| compound | space group | case | theory | average outward relaxation of the first-neighbor shell around the defect [Å] | largest atomic shift in the host crystal [Å] |
|---|---|---|---|---|---|
| NbTa2HfC3 | R3m | Vac_Hf× center, 28-atom cell | GGA-PBE | 0.038 | 0.063 |
| Sn2TiSSe5 | P3m1 | Vac_S× center, 36-atom cell | PBE+D3(BJ) | 0.008 | 0.689 |
| TaCaO3 | Pm-3m | Vac_O× center, 40-atom cell | GGA-PBEsol | -0.583 | 0.583 |
| barium calcium tungstate | I4/m | Vac_Ca× center, 40-atom cell | GGA-PBEsol | 0.045 | 0.172 |
| FePtPd2Ni4 | P4mm | neutral Ni vacancy (next to 4 Ni, 4 Pd and 4 Pt), 32-atom cell | r²SCAN | 0.002 | 0.048 |
| wurtzite silicon carbide | - | Vac_Si× center, 48-atom cell | GGA-PBEsol | 0.154 | 0.166 |
| Ga2Ag | P4/mmm | Vac_Ga× center, 24-atom cell | GGA-PBE | -0.120 | 0.585 |
| TiPt3 | Cmmm | neutral Pt vacancy (site 2 of 2), under -0.5% of biaxial strain in the (110) plane, 32-atom cell | GGA-PBEsol | -0.055 | 0.081 |
| Al2SeS | R3m | Vac_Al× center (site 1 of 4), 32-atom cell | PBE+D3(BJ) | -0.678 | 1.245 |
| epsilon-cobalt monosilicide | - | Co_Si× center, 32-atom cell | GGA-PBEsol | 0.001 | 0.101 |
| Al4GaInN6 | P3m1 | Vac_N× center (site 2 of 6), 36-atom cell | GGA-PBEsol | 0.017 | 0.059 |
| Zn3HgS4 | P3m1 | Hg_Zn× center (site 1 of 6), 48-atom cell | GGA-PBEsol | 0.177 | 0.231 |